Calculated properties

We ran DFT (PBE) on the PdP₂ (001) surface (C2/c, #15) (slab thickness = 7.5 Å) (remark: doubtful: it includes the strain energy of another functional's geometry) and found that its surface energy is 1.41 J/m2.
We ran PET-OMat-S (machine-learned potential) on the (100) surface of orthorhombic PtSi (Pnma) (14.0 Å film) and found that its surface energy is 1.31 J/m2.
We ran DFT (PBEsol) on the AlGa₂AsSb₂ (010) surface (Imm2, #44) (slab thickness = 6.4 Å) and found that its surface energy is 0.64 J/m2.
When the (100) surface of Cd5Se4Te (I-4m2) (4.5 Å film) is calculated with revPBE (remark: doubtful: it includes the strain energy of another functional's geometry), the surface energy is 0.13 J/m2.
We ran PBEsol+D3(BJ) on the Zn₂BeSSe₂ (11-20) surface (P3m1, #156) (slab thickness = 5.7 Å) (remark: doubtful: it includes the strain energy of another functional's geometry) and found that its surface energy is 0.65 J/m2.
We ran PET-OMAD-S (machine-learned potential) on the (010) surface of TiWAsP (Imm2) (6.6 Å film) and found that its surface energy is 2.32 J/m2.
We ran PBE+D3 on the CsCl-type MgAu (110) surface (slab thickness = 9.2 Å) (remark: doubtful: it includes the strain energy of another functional's geometry) and found that its surface energy is 1.53 J/m2.
We ran DFT (PBE) on the (0001) surface of hcp Rh (P63/mmc) (13.2 Å film) and found that its surface energy is 1.96 J/m2.
We ran DFT (PBE) on the monoclinic WP₂ (100) surface (slab thickness = 11.2 Å) and found that its surface energy is 1.52 J/m2.
We ran RPBE on the α-CsCl (110) surface (Pm-3m, #221) (slab thickness = 14.1 Å) (remark: doubtful: it includes the strain energy of another functional's geometry) and found that its surface energy is 0.07 J/m2.
We ran SevenNet-l3i5 (machine-learned potential) on the rock-salt RbCl (001) surface (Fm-3m, #225) (slab thickness = 16.3 Å) and found that its surface energy is 0.10 J/m2.
When the (001) facet of reidite (ZrSiO₄) (I4₁/a, #88) (slab thickness = 8.0 Å) is calculated with RPBE (remark: doubtful: it includes the strain energy of another functional's geometry), the surface energy is 0.76 J/m2.
When the B20 MnSi (001) surface (P2₁3, #198) (slab thickness = 6.8 Å) is calculated with PET-OMat-S (machine-learned potential), the surface energy is 2.06 J/m2.
We ran DFT (PBEsol) on the L12 Pd₃La (111) surface (slab thickness = 7.2 Å) and found that its surface energy is 1.34 J/m2.
When the (11-20) surface of Ca2N (R-3m) (9.0 Å film) is calculated with r2SCAN+D4 (remark: doubtful: it includes the strain energy of another functional's geometry), the surface energy is 0.97 J/m2.
When the Na₂PS₃ (110) surface (C2/m, #12) (slab thickness = 11.1 Å) is calculated with LAK (remark: doubtful: it includes the strain energy of another functional's geometry), the surface energy is 0.24 J/m2.
When the (100) surface of GaAl2Sb2As (Imm2) (8.6 Å film) is calculated with PET-MAD-S 1.6 (machine-learned potential), the surface energy is 0.64 J/m2.
We ran MACE-MPA-0 (machine-learned potential) on the Mo₂WSi₆ (001) surface (Immm, #71) (slab thickness = 4.8 Å) and found that its surface energy is 2.43 J/m2.
We ran MEAM (force field) on the Al₄Mg (10-11) surface (R-3m, #166) (slab thickness = 5.0 Å) and found that its surface energy is 0.82 J/m2.
We ran DFT (LDA) on the (010) surface of TiNbSi2 (Cmmm) (4.5 Å film) (remark: doubtful: it includes the strain energy of another functional's geometry) and found that its surface energy is 1.43 J/m2.
We ran DFT (PBEsol) on the Co₂W₂BAs (100) surface (Pmn2₁, #31) (slab thickness = 6.8 Å) and found that its surface energy is 2.82 J/m2.
We ran EAM (force field) on the (11-20) surface of CoPtCu (P3m1) (6.6 Å film) and found that its surface energy is 2.42 J/m2.
When the In₃P₂As (11-20) surface (P3m1, #156) (slab thickness = 8.3 Å) is calculated with DFT (LDA), the surface energy is 0.71 J/m2.
When the CuBiSeO (100) surface (P4/nmm, #129) (slab thickness = 3.9 Å) is calculated with vdW-DF-cx (remark: doubtful: it includes the strain energy of another functional's geometry), the surface energy is 0.78 J/m2.
We ran EAM (force field) on the Au (111) surface (Im-3m, #229) (slab thickness = 17.8 Å) and found that its surface energy is 0.99 J/m2. When Au (Fm-3m) is measured, the mean surface energy is 1.4 J/m² (solid-vapor).
We ran DFT (PBE) on the ordered In₀.₅Ga₀.₅N (11-20) surface (R3m, #160) (slab thickness = 5.1 Å) and found that its surface energy is 1.34 J/m2.
We ran DFT (LDA) on the ordered Ge₀.₅Si₀.₅O₂ (110) surface (C222₁, #20) (slab thickness = 10.2 Å) and found that its surface energy is 1.28 J/m2.
We ran DFT (PBE) on the (010) surface of MgSiP2 (Pna21) (12.1 Å film) and found that its surface energy is 0.65 J/m2.
When the CoNaO₂ (010) surface (Pmmn, #59) (slab thickness = 6.5 Å) is calculated with DFT (PBEsol), the surface energy is 0.44 J/m2.
When the (11-20) facet of nickeline (NiAs) (P6₃/mmc, #194) (slab thickness = 9.1 Å) is calculated with MACE-MPA-0 (machine-learned potential), the surface energy is 0.93 J/m2.
We ran DFT (PBEsol) on the cubic GaSb (110) surface (slab thickness = 8.6 Å) and found that its surface energy is 0.56 J/m2.
When the ZnHgMg₂Te₄ (11-20) surface (R3m, #160) (slab thickness = 9.1 Å) is calculated with RPBE (remark: doubtful: it includes the strain energy of another functional's geometry), the surface energy is 0.19 J/m2.